Calculated properties

gaseous TiCl(OMe) (name: chloro(methoxo)titanium) was studied in binary-encounter-Bethe (BEB) theory on G0W0 levels//ωB97X-D3(BJ) (remark: not checked against measurements), where its k_ion (Maxwellian electrons, kBT = 2 eV) equals 5e-16 m³/s, its k_ion (Maxwellian electrons, kBT = 3 eV) equals 3.4e-15 m³/s, its k_ion (Maxwellian electrons, kBT = 5 eV) equals 2e-14 m³/s and its k_ion (Maxwellian electrons, kBT = 10 eV) equals 9.3e-14 m³/s.
Si2H6(ads) → 2 SiH3(ads) on Mo(321) with 6.3 preadsorbed Br atoms per nm² (1.11 nm² surface supercell) was studied in harmonic transition-state theory on optB88-vdW//rev-vdW-DF2 (remark: the same calculation in rev-vdW-DF2 missed its lab check on clean surfaces' barriers; an adsorbed state may be short-lived; it may split as it lands; the barrier may be far too high, as the path may not begin at the reactant's lowest pose; the layer rearranges into a higher form than its reference, and a lower one may exist; only an estimate, as no saddle converged), where its log10(k1/s⁻¹), forward step, T = 200 °C equals 5.4, its log10(k1/s⁻¹), forward step, T = 300 °C equals 6.8 and its log10(k1/s⁻¹), forward step, T = 400 °C equals 7.8.
Within LAK on r²SCAN geometries, an O atom (bonded to 3 In; to 4 In without the defect; 3.20 Å from the defect) at an O vacancy holding two H (charge +2; as one H on metal and a hydroxyl; the missing O was bonded to 3 In; nearest metals In at 2.1 Å, In at 2.1 Å, In at 2.2 Å, In at 3.0 Å and In at 3.5 Å) in a-InGaZnO (In:Ga:Zn = 4:1:1) (remark: such values missed their lab check; a learned potential made the glass; the structure isn't a minimum in HSE06) is found to have a ¹⁷O quadrupole coupling C_Q (eQV_zz/h) of 3.45 MHz.
an N dangling bond with three Ga back bonds close to the interface of HfO2 on (0001) GaN (1.1 Å into the GaN from interface 2, the N face, (000-1), of GaN against HfO2, total charge +1, reaction: N-H + H on an anion → bare N + H2) was studied in HSE06 (remark: one path at one site in one model; the bonds that change differ from those named; may include a change elsewhere in the stack; more than one step, with one saddle converged; a lower spin state wasn't relaxed; not checked against measurements), where its E_saddle w.r.t. isolated dangling bond (q = 0) + H2(g) + hole at the GaN VB edge equals 1.09 eV.
the second intermediate in the aqueous cleavage of the Si-Ge bond of Si(GeH3)(OH)2-GeH3 (a cluster model of SiGe) by HF with HCl (3 further explicit waters, etchant at 1 mol/L, its parts already together, associative path; at this point: adduct) was studied in B3LYP-D4/C-PCM, where its Si–Ge(leaving group) distance equals 2.522 Å, its d(Si–F) of the new bond equals 1.759 Å and its new bond–leaving group bond angle equals 180 degrees.
Within RPBE//rev-vdW-DF2, SiHI2 adsorbed on Ni/Si-terminated NiSi(111) precovered with 1.9 acac per nm² (1.54 nm² cell, acac: acetylacetonate) (remark: the same calculation in rev-vdW-DF2 missed its lab check on clean surfaces) is found to have a formation energy (gas-phase references: HI, SiH4, H2) of -1.19 eV.
Within PBEsol, Cu diffusion along the Σ3 (112)[1-10] symmetric tilt grain boundary in fcc Ir (remark: the same calculation in r2SCAN missed its lab check) is found to have a ΔE_sub of Cu relative to the most stable Cu state there of 0.00 eV, a relative energy of the substitutional Cu–vacancy pair on Ir sites, referenced to the most stable Cu state there of 1.70 eV and an E(Cu interstitial or interstitialcy) − E(most stable Cu state there) of 2.40 eV.
polar orthorhombic (Pca21) Hf0.5Zr0.5O2 with Mg on 3.12% of the cation sites and compensating vacancies on 1.56% of the O sites ((001) film at +1% biaxial strain, one quasi-random Zr16Hf15MgO63 cell, uniform polarization reversal with the polar and spacer layers swapping roles) was studied in r²SCAN+rVV10 (remark: not checked against measurements), where its ΔEsw (switching barrier) equals 38.4 meV per formula unit, its total energy change on polarization reversal with the dopant configuration frozen equals 14.0 meV per formula unit and its spontaneous polarisation along c, taken as half the switched charge equals 47.1 μC/cm2.
Within r²SCAN with HSE06 band edges, Ce on Al's site in CuAu-ordered GaAlAs2 in P-4m2 (an ordered alloy) (remark: not checked against measurements) is found to have a no-phonon line energy for electron trapping by the defect in charge state +1 of 1.57 eV, a dFC (electron capture, initial charge state +1) of 0.20 eV, an average vibrational quantum for electron capture by a centre of charge +1 of 18 meV, a classical barrier for nonradiative electron capture in the +1 charge state of 2.35 eV and an emission linewidth at 300 K for electron capture by the +1 charge state of 0.24 eV.
Within transition-state theory on rev-vdW-DF2//r²SCAN+rVV10, the reaction AlCl3 → AlCl2* + Cl* (dissociative adsorption) on bare wurtzite ZnO(10-10) (1.34 nm² surface cell) (remark: r2SCAN+rVV10 missed its lab check on barriers) is found to have a log10 of the rate constant (s⁻¹) for reaction from the adsorbed state at 100 °C of 9.3, a log10 of the rate constant (s⁻¹) for reaction from the adsorbed state at 200 °C of 10.1, a log10 of the rate constant (s⁻¹) for reaction from the adsorbed state at 300 °C of 10.6 and a log10 of the rate constant (s⁻¹) for reaction from the adsorbed state at 400 °C of 10.9.
Within harmonic transition-state theory on optB88-vdW//rev-vdW-DF2, Al(CH3)2ClF* → Al(CH3)2F* + Cl* on Al/Ru-terminated RuAl(110) (remark: the same calculation in rev-vdW-DF2 missed its lab check on barriers) is found to have a log10 of the site-normalized backward rate constant in s⁻¹ at unit coverages, 300 °C of 7.8.
The reaction SnH4(g) → SnH3* + H* (dissociative adsorption; SnH3 goes to the Sn atom and H to the Ge atom) at the two atoms of one dimer (bare Ge and bare Sn) on clean Ge(001)-2×1 (2.56 nm² cell) was studied in rev-vdW-DF2//r²SCAN+rVV10 (remark: r2SCAN+rVV10 missed its lab check on barriers; one fragment hasn't reached its own site), where its Ea from the adsorbed state equals 0.22 eV, its TS energy vs. separated reactants equals -0.22 eV and its max(Ej − Ei) over all states i and later states j of the reaction path equals 0.22 eV.
Si3Ge (space group P-4m2) in which N replaces 2.08% of the Ge atoms (2.5×10²⁰ cm⁻³) (ordered alloy, periodic neutral dopants, undoped r2SCAN lattice parameters, site sym. m, w/o SOC) was studied in TASK on r²SCAN geometries (remark: not checked against measurements; another form is close in energy, and other methods may prefer it), where its majority-spin VB edge shift (doped − undoped), lowest split level equals -0.034 eV, its spectral weight, lowest split VBM level (majority spin) equals 60 %, its shift of the second-lowest majority-spin VBM-derived level upon doping equals 0.038 eV and its host VBM character of the second-lowest VBM-derived majority-spin level equals 34 %.
Within r²SCAN on HSE06 geometries, a nearest-neighbor Si_N–Ti_Si pair in beta-silicon nitride (charge +2, spin 3/2, on the N site with 3 Si at a mean 1.74 Å, about Cs symmetry, nucleus: Si with 4 N at 1.72 to 1.79 Å, 3.5 Å from the atom with the most spin, mean of 2 alike) (remark: the ground state is unsure; the isotropic part lacks core polarization) is found to have an isotropic ²⁹Si hyperfine parameter A_iso of -5.90 MHz and an anisotropic ²⁹Si hyperfine constant b (A∥ = a + 2b) of -0.49 MHz.
an interstitial N2 molecule in amorphous InGaZnO4 (cooled at 270 K/ps) was studied in HISS (remark: a learned potential made the glass; not checked against measurements; a lower hop is often missed; one hop doesn't show how mobile it is), where its standard deviation across sites next to voids of the minimum single-jump diffusion barrier of N2 (q = 0) equals 1.05 eV.
the exit-channel complex of the protolysis Co(CH2CHCH2)(CO)3(g) + H2O2(g) → Co(OOH)(CO)3(g) + CH3CHCH2(g) (S = 0) was studied in ωB97M-V//ωB97X-D3(BJ) (remark: not checked against measurements), where its 298 K enthalpy referenced to the isolated reactants equals -13.1 kJ mol⁻¹.
Within PBEsol on r²SCAN geometries, dissolved Sn in titanium diboride (TiB2) in P6/mmm (chemical potentials bounded by the elemental phases or spontaneous vacancy formation, competing compounds not considered) (remark: the same calculation in r2SCAN missed its lab check; may not be converged with the cell's size; this route is in doubt) is found to have a Ti-rich equilibrium activation enthalpy of diffusion via V_Ti, with its most stable site as the zero of energy of 11.54 eV and an activation energy for Ti-vacancy-mediated diffusion at equilibrium under B-rich conditions, referenced to the most stable site of 7.55 eV.
Within HSE06 on r²SCAN geometries, an O atom (bonded to 2 Ga and 2 Zn; 3.04 Å from the defect) at an O vacancy (charge 0; the missing O was bonded to 3 Ga; nearest metals Ga at 1.5 Å, Ga at 1.9 Å, Ga at 2.2 Å, Ga at 3.1 Å and Zn at 3.4 Å) in amorphous Ga-Zn oxide (Ga:Zn = 2:1) (remark: such values missed their lab check; a learned potential made the glass; includes a lasting rearrangement of the glass) is found to have a ¹⁷O quadrupole coupling C_Q (eQV_zz/h) of 3.67 MHz.
B–O scission by aqueous F⁻ in borosilicate glass modeled as the B(OH)2–OSi(OH)3 cluster (with 1 additional explicit H₂O, etchant 1 mol/L, alternative associative mechanism, not the lowest-barrier path found) was studied in r²SCAN-D4/SMD//B3LYP-D4 (remark: this method missed its lab check; with so few waters the barrier may be far off), where its Gibbs free energy of activation ΔG‡ at 25 °C for the greatest climb from the reactants or any previously reached minimum equals 82.2 kJ mol⁻¹.
the reaction Pt(MeCp)(CH3)3* + H* → Pt(MeCp)(CH3)2* + CH4* on Pt(111) was studied in rev-vdW-DF2 (remark: this method missed its lab check), where its transition-state energy relative to the separately adsorbed reactants equals 1.22 eV.
A Zr atom (bonded to 6 O at 2.07 to 2.29 Å; 2.1 Å from the defect's centre; 4.8 Å into the amorphous ZrO2 from the other interface) at an O vacancy (charge 0; 5.5 Å into the amorphous ZrO2 from the interface) in a stack of amorphous ZrO2 on an amorphous Al2O3 substrate was studied in HSE06 ΔSCF (remark: atoms' shifts narrowly missed their lab check; one small model of the interface), where its Zr 3d XPS peak shift toward higher binding energy from the average position inside the amorphous ZrO2 before the defect is introduced equals -1.44 eV.
Within LAK on r²SCAN geometries, an O atom (bonded to 3 In and 1 Ga; 3.56 Å from the defect) at interstitial H (charge +1; as a hydroxyl; nearest metals In at 2.6 Å, In at 2.7 Å, In at 2.7 Å, Ga at 2.8 Å and In at 3.0 Å) in a-InGaZnO (In:Ga:Zn = 3:2:1) (remark: such values missed their lab check; a learned potential made the glass) is found to have a ¹⁷O quadrupole coupling C_Q (eQV_zz/h) of -3.63 MHz.
Cl trapped at a vacancy of N in Ti2AlN in P63/mmc was studied in PBEsol on rescaled r²SCAN geometries (remark: not checked against measurements), where its common logarithm of the vacancy content per matrix atom that puts half of the Cl in Cl–vacancy complexes at 100 °C equals -34.4, its common logarithm of the vacancy content per matrix atom that puts half of the Cl in Cl–vacancy complexes at 400 °C equals -19.2 and its common logarithm of the vacancy content per matrix atom that puts half of the Cl in Cl–vacancy complexes at 800 °C equals -12.1.
Interstitial H (charge +1; 1.0 Å into the amorphous InGaZnO4 from the interface; nearest its centre are H at 0.0 Å, O at 1.0 Å and O at 2.0 Å) in a stack of amorphous HfO2 on an amorphous InGaZnO4 substrate was studied in PBEsol on HSE06 geometries (remark: atoms' shifts narrowly missed their lab check; one small model of the interface), where its defect-induced initial-state ΔEB(O 1s) for one atom at a distance of 1.0 Å from the defect center equals 1.47 eV, its defect-induced initial-state ΔEB(O 1s) for one atom at a distance of 2.0 Å from the defect center equals 0.25 eV, its defect-induced initial-state ΔEB(Zn 2p) for one atom at a distance of 2.3 Å from the defect center equals 0.46 eV, its defect-induced initial-state ΔEB(O 1s) for one atom at a distance of 2.4 Å from the defect center equals 0.37 eV, its defect-induced initial-state ΔEB(In 3d) for one atom at a distance of 2.5 Å from the defect center equals 0.26 eV and its defect-induced initial-state ΔEB(Zn 2p) for one atom at a distance of 2.6 Å from the defect center equals 0.11 eV.